First-principles data

CaHgPH [P6_3mc, No. 186] / MACE-MPA-0 (machine-learned potential) / bulk modulus K: 53 GPa
C16H4Cl4N4 [P-1, No. 2], -0.5% isotropic strain within the (010) plane / r²SCAN+D3(BJ) / effective mass of electrons: 3.87 m0
Ga2Se3 [P6_1, No. 169], biaxially strained by +1% in the (10-10) plane, cell otherwise fixed / GGA-PBEsol / effective mass of electrons: 0.13 m0
Cu2Al3 [I4/mmm, No. 139] / AM05 / DOS near EF (about ±0.2 eV): 0.338 states/eV per atom
Zr3GeO8 [I-42m, No. 121] / rSCAN / computed bandgap: 4.6 eV
CdTl4P4Se [R3m, No. 160], uniaxially strained by +1.2% along [1-100] / r²SCAN / average volume per atom: 28 Å^3/atom
V2WRe2 [R-3m, No. 166] / GGA-PBEsol / bulk modulus K: 308 GPa
RuPt3 [Pm-3m] / OFR2 / average volume per atom: 15 Å^3/atom
TaW4TiN6 [P-6m2] / MACE-MPA-0 (machine-learned potential) / formation energy per atom: -0.6 eV atom⁻¹
Zr2OsSi2 [C2/m, No. 12] / r²SCAN / mass density: 8.352 g/cm^3 / mean nearest-neighbor separation: 2.533 Å / length of lattice vector a: 10.06 Å / unit-cell parameter b: 4.040 Å / length of lattice vector c: 9.547 Å / cell angle beta (conventional cell): 118.5 deg
RhCu3Ag2 [Amm2, No. 38] / HSE / formation energy per atom: 0.1 eV atom⁻¹
TiCuAgF8 [P3m1, No. 156], pressure: 8 GPa / r²SCAN / length of lattice vector a: 6.200 Å / length of lattice vector c: 3.957 Å / mass density: 4.679 g/cm^3 / mean nearest-neighbor separation: 1.895 Å / shortest F–neighbor distance in the first coordination shell: 1.843 Å / longest F bond length in the first coordination shell: 1.984 Å
Fe3GaCd2 [P4/mmm, No. 123] / r²SCAN+SOC / DOS near EF (about ±0.2 eV): 0.457 states/eV per atom / max. atomic spin moment ms: 2.911 μB / maximum magnitude of the site-projected orbital moment: 0.054 μB
C9H5N [P-1, No. 2], -1.5% isotropic strain within the (001) plane / r²SCANh / computed min. direct gap: 3.717 eV
Sc2Hf2Pd9Pt3 [I4/mmm, No. 139] / r²SCAN-L / computed bandgap: 0.0 eV
WRu5Si4 [P4/mmm, No. 123] / SevenNet-0 (machine-learned potential) (remark: without LO-TO splitting) / ω_max(Γ): 336 1/cm